DFT results

The (100) surface of BaMgY2O5 (Immm) (5.6 Å film) was studied in r2SCAN meta-GGA, where its conduction band minimum below the vacuum level equals 1.50 eV.

Within r2SCAN+D3(BJ)+SOC, B substituting for Al in chalcopyrite CuAlSe2 (I-42d) (1 in 8) is found to have a calculated widest gap in the density of states around E_F of 1.593 eV and a calculated E_LUMO − E_HOMO of 1.593 eV. In experiments on undoped CuAlSe2 (chalcopyrite, I-42d), the band gap is 2.67 eV (298 K).

MgFe2P2O8 (P1) was studied in LDA+U, where its calculated E_LUMO − E_HOMO equals 2.229 eV.

Hf3TiIr2Al16 (I4mm) was studied in PET-OMat-S (machine-learned potential), where its aggregate shear-wave velocity V_S equals 3.199 km/s and its Debye characteristic temperature from elastic data equals 412.4 K.

Within DFT (PBEsol), a Co dopant on a Bi site in zircon-type BiVO4 (1 in 8) is found to have a total spin magnetic moment of the cell of 4 μ_B and a maximum local spin moment of 2.824 μ_B.

Ni2ZrGe2 (I4/mmm) was studied in r2SCAN meta-GGA, where its electronic DOS in a window of about ±0.4 eV centered on the Fermi energy equals 0.625 states/eV per atom.

Within LAK, a Pd dopant on a Mg site in wolframite-type MgMoO4 (1 in 4) is found to have a total spin magnetic moment of the cell of 2 μ_B and a maximum local spin moment of 1.343 μ_B.

Within r2SCAN meta-GGA, a neutral B-on-P antisite defect (site 1 of 6) in AlB7P6As2 (P3m1) (48-atom cell) is found to have an average outward displacement of the defect's nearest neighbors of -0.142 Å and a largest host-atom relaxation distance of 0.162 Å.

Within DSH, Sn substituting for P in Cd2GeSiP4 (I-4) (1 in 20) (remark: doubtful: the k-mesh, or the interpolation on it, may be too coarse) is found to have a calculated widest gap in the density of states around E_F of 0.729 eV and a calculated E_LUMO − E_HOMO of 0.729 eV.

Within DFT (PBEsol), Mg5Zn7Ge6O24 (P1) is found to have a volume of 13.4 Å^3/atom.

Within DFT (PBEsol), the (11-20) surface of BaPd2Ge (R-3m) (6.5 Å film) is found to have a work function Φ of 3.24 eV.

A Pd dopant on a Ni site (12-fold site) in Ni2AuCu (P4mm) (1 in 16) was studied in r2SCAN meta-GGA, where its lattice parameter a equals 2.772 Å, its unit-cell parameter c equals 6.624 Å, its average distance from the dopant site to its 12 nearest neighbors equals 2.606 Å and its volume change per atom equals 1.176 %.

A Sn dopant on an As site in La2Ir4AsP3 (P-4m2) (1 in 4) was studied in HSE06 hybrid DFT (remark: doubtful: it includes the strain energy of another functional's geometry), where its substitutional energy equals 1.77 eV.

A neutral Pd vacancy (site 2 of 2) in Sc5RuPd4 (P4/mmm) (40-atom cell) was studied in r2SCAN meta-GGA, where its electronic DOS in a window of about ±0.4 eV centered on the Fermi energy equals 0.577 states/eV per atom.

Within DFT (PBEsol), the (010) surface of SrCa2Te3 (Immm) (12.8 Å film) is found to have an ionization potential of 4.61 eV.

K2Li2SnTe4 (Fmm2) was studied in vdW-DF-cx, where its harmonic average of the effective mass of holes over crystal directions equals 0.639 m_e.

The neutral Kr interstitial in GaAlAs2 (P1) (24-atom cell, from the pure elements) was studied in rev-vdW-DF2 (remark: doubtful: it includes the strain energy of another functional's geometry), where its formation energy E_f equals 5.42 eV.

the MgLa2HfO6 (11-20) surface (R-3) (11.4 Å film) was studied in r2SCAN meta-GGA (remark: doubtful: the reference from which the result counts may be unsound), where its specific surface energy equals 1.21 J m⁻².

The (110) surface of cubic BaF2 (Fm-3m) (8.7 Å film) was studied in HISS+SOC, where its calculated energy gap equals 8.21 eV. In the lab, bulk BaF2 (fluorite, Fm-3m) shows a band gap of 10.59 eV (low temperature).

A neutral O vacancy (site 5 of 6) in Mg2CuTeO6 (P1) (30-atom cell) was studied in DSH (remark: doubtful), where its calculated widest gap in the density of states around E_F equals 3.517 eV.

A Cd dopant on a Ga site (2-fold site) in ScNiGa4 (P2_1/m) (1 in 16) was studied in r2SCAN+rVV10+SOC (remark: doubtful: it includes the strain energy of another functional's geometry), where its substitutional energy equals 0.63 eV.

Within DFT (PBEsol), a neutral Fe-on-Ni antisite defect (next to 4 B, 1 Fe and 10 Ni) in FeNi3B2 (C2) (36-atom cell, from the pure elements) is found to have a formation energy E_f of 0.24 eV.

A Fe dopant on a Co site (site 1 of 4) in Co4Si5 (P2_1/m) (1 in 16) was studied in r2SCAN+rVV10, where its substitutional energy equals 0.84 eV.

Within DFT (PBEsol), a (110) film of Ru2AuAl3 (about 11 Å thick (on the ordered crystal's own axes), with In for the outermost Al) is found to have a work function Φ of 4.36 eV.

Within r2SCAN meta-GGA, V10Ge7 (P-31m) is found to have a lattice parameter a of 7.358 Å and a unit-cell parameter c of 5.015 Å.

A Br dopant on a Se site (next to 2 Cd and 2 Zn) in Cd2ZnSe3 (Imm2) (1 in 15) was studied in r2SCAN+D4, where its substitutional energy equals 0.97 eV.

Within r2SCAN meta-GGA, Ni3PtAg5 (Imm2) is found to have a mean interatomic distance between platinum and its 12 nearest neighbouring atoms of 2.742 Å.

Cs2CeCl6 (Fm-3m) was studied in HSE06 hybrid DFT, where its calculated energy gap equals 3.51 eV.

Within DFT-LDA, a Ti dopant on a Fe site (12-fold site) in epsilon-Fe5Al8 (1 in 10) is found to have a substitutional energy of 0.38 eV.

the NbPd3Zn2 (110) surface (P4/mmm) (8.0 Å film) was studied in r2SCAN+rVV10, where its specific surface energy equals 2.13 J m⁻².

Cu2PdSn (Pmn2_1) was studied in HSE06 hybrid DFT, where its electronic DOS in a window of about ±0.4 eV centered on the Fermi energy equals 0.277 states/eV per atom.

the FeBi2 (101) surface (I4/mcm) (8.7 Å film) was studied in HSE12 (remark: doubtful: it includes the strain energy of another functional's geometry), where its specific surface energy equals 0.37 J m⁻².